Q: What does r²SCAN give for orthorhombic SnGa6Mg (#38)?
A: The mean Bader basin volume (Mg) is 6.8 Å³, the mean Bader basin volume (Ga) is 20.3 Å³ and the mean Bader basin volume (Sn) is 26.7 Å³.

Q: What does r²SCAN give for orthorhombic In4ZnSr (#63)?
A: The mean Bader basin volume (Sr) is 20.7 Å³, the mean Bader basin volume (Zn) is 19.5 Å³ and the mean Bader basin volume (In) is 28.5 Å³.

Task: estimate the r²SCAN result for tetragonal Sn6Ru4Ba (#121).
Answer: mean Bader basin volume (Ba) 24.4 Å³, mean Bader basin volume (Ru) 19.7 Å³ and mean Bader basin volume (Sn) 23.1 Å³

Q: What does r²SCAN give for Fe3Co3Si2 (Pmmm)?
A: The mean Bader basin volume (Fe) is 10.2 Å³, the mean Bader basin volume (Co) is 11.2 Å³ and the mean Bader basin volume (Si) is 11.6 Å³.

Task: estimate the r²SCAN result for Au4ZnSn (P2/m).
Answer: mean Bader basin volume (Au) 20.1 Å³, mean Bader basin volume (Zn) 12.1 Å³ and mean Bader basin volume (Sn) 17.5 Å³

Q: What does r²SCAN give for Co2NiGa4 (I4/mmm)?
A: The mean Bader basin volume (Co) is 12.6 Å³, the mean Bader basin volume (Ni) is 12.6 Å³ and the mean Bader basin volume (Ga) is 13.4 Å³.

Task: estimate the r²SCAN+U+rVV10 result for monoclinic ScCuTlCl6 (#5).
Answer: mean Bader basin volume (Tl) 31.8 Å³, mean Bader basin volume (Cu) 10.9 Å³, mean Bader basin volume (Sc) 9.7 Å³ and mean Bader basin volume (Cl) 30.9 Å³

Q: What does r²SCAN+rVV10 give for ZrNI (R-3m)?
A: The mean Bader basin volume (Zr) is 11.9 Å³, the mean Bader basin volume (N) is 14.1 Å³ and the mean Bader basin volume (I) is 37.2 Å³.

Q: What does r²SCAN+U give for tetragonal NbRhNiO6 (#102)?
A: The mean Bader basin volume (Ni) is 8.4 Å³, the mean Bader basin volume (Rh) is 10.2 Å³, the mean Bader basin volume (Nb) is 8.9 Å³ and the mean Bader basin volume (O) is 11.6 Å³.

Task: estimate the r²SCAN result for Ca3Ag7Ge4 (C2/m).
Answer: mean Bader basin volume (Ca) 14.2 Å³, mean Bader basin volume (Ag) 21.5 Å³ and mean Bader basin volume (Ge) 22.7 Å³

Task: estimate the r²SCAN+rVV10 result for Cs6AlS4 (P63mc).
Answer: mean Bader basin volume (Cs) 40.0 Å³, mean Bader basin volume (Al) 5.4 Å³ and mean Bader basin volume (S) 37.2 Å³

Task: estimate the r²SCAN result for Pd12PtZn3 (P4/mmm).
Answer: mean Bader basin volume (Pd) 15.3 Å³, mean Bader basin volume (Pt) 16.9 Å³ and mean Bader basin volume (Zn) 11.1 Å³

Task: estimate the r²SCAN result for tetragonal Al2Ag9Mg (#123).
Answer: mean Bader basin volume (Mg) 6.2 Å³, mean Bader basin volume (Ag) 19.2 Å³ and mean Bader basin volume (Al) 12.1 Å³

Task: estimate the r²SCAN result for orthorhombic CuNiY (#51).
Answer: mean Bader basin volume (Y) 15.4 Å³, mean Bader basin volume (Ni) 18.3 Å³ and mean Bader basin volume (Cu) 19.3 Å³

Q: What does r²SCAN give for monoclinic Zr2HfSc6 (#12)?
A: The mean Bader basin volume (Sc) is 18.1 Å³, the mean Bader basin volume (Hf) is 36.2 Å³ and the mean Bader basin volume (Zr) is 32.7 Å³.

Task: estimate the r²SCAN result for EuBN2 (R-3c).
Answer: mean Bader basin volume (Eu) 15.6 Å³, mean Bader basin volume (B) 2.1 Å³ and mean Bader basin volume (N) 14.9 Å³